* LaZnAl (#44), biaxial ε_∥ = +2%, (001) plane: hybrid DFT (HSE06) density of states within about 0.2 eV of the Fermi energy 0.308 states/eV per atom, strain energy 6.686 meV per atom, mean in-plane stress σ_∥ (positive = tensile) 2.291 GPa
* GeSbSe3 (R-3), +1% uniaxial strain along [1-100]: BEEF-vdW (remark: without LO-TO splitting) maximum zone-center phonon frequency (no LO-TO splitting) 305 cm-1
* HfSn3Zr4N2 (Fmmm): DFT (LDA) (remark: doubtful: it includes the strain energy of another functional's geometry) formation enthalpy -0.63 eV/atom
* ZnSc₂HfO₆ (#148): DFT (PBEsol) ε(0) 18.8
* Sc₂RuZn₂ (#139): hybrid DFT (HSE06) calculated energy band gap 0.00 eV
* BaCa₂O₃ (#71): Hartree-Fock+SOC modulus of rigidity (Hill average) 55.51 GPa, Hill-averaged Young's modulus 139.0 GPa, VRH Poisson's ratio 0.252, longitudinal wave speed c_L in a polycrystal 6.236 km/s, transverse acoustic velocity v_T in polycrystalline form 3.591 km/s
* Ga₇As₄Sb₃ (#160), at a pressure of 2 GPa: DFT (r2SCAN) lowest ω_opt(Γ) (< 0 if imaginary) 30.98 cm-1
* TiMo₂CN₂ (#107): DFT (r2SCAN) ρλ product along [001] 69.39 10⁻¹⁶ Ω m²
* ZnCdP₄ (#7), applied [010]–[001] shear of +3%: DFT (PBEsol) calculated energy band gap 1.29 eV
* HgZn₇S₆Se₂ (#156): DFT (r2SCAN) (remark: doubtful) κ_L,c(300 K) 1.757 W/(m K)
* SrPb₅Te₆ (#12): DFT (PBEsol) mean atomic volume 34.0 Å^3/atom
* AgBi₃O₆ (#10): DFT (LDA) formation enthalpy -0.98 eV/atom
* CsRbK₄Te₂H₂ (#139), -1.5% strain applied along the [110] axis: PET-MAD-S 1.6 (machine-learned potential) mean atomic volume 32.6 Å^3/atom
* indium orthoniobate (#30), biaxial ε_∥ = +1.2%, (001) plane: DFT (PBEsol) lowest ω_opt(Γ) (< 0 if imaginary) 120.5 cm-1, average high-frequency dielectric constant 5.410, isotropically averaged refractive index n(λ → ∞) 2.326
* Ge₂BiGaSe₅ (#8), lattice fixed to that of Ge₂BiSbSe₅: DFT (r2SCAN) (remark: without LO-TO splitting) maximum zone-center phonon frequency (no LO-TO splitting) 242 cm-1
* NiAs-type titanium monoarsenide, applied [112̄0]–[11̄00] shear of +1.5%: DFT (PBEsol) calculated energy band gap 0.00 eV